Simulation summary

- PtAu (Pm3̄m, cubic): PET-MAD-S 1.6 (machine-learned potential) energy relative to the CuPt type structure 95.11 meV/atom
- AuAg (Pm3̄m, cubic): PBEsol (remark: doubtful: it includes the strain energy of another functional's geometry) energy relative to the CuPt type structure 40.33 meV/atom
- L10 FeNi (P4/mmm): PET-OMat-S (machine-learned potential) energy relative to the CuPt type structure -56.36 meV/atom
- HfZr (P-6m2): PET-OMat-S (machine-learned potential) energy relative to the CuPt type structure -57.27 meV/atom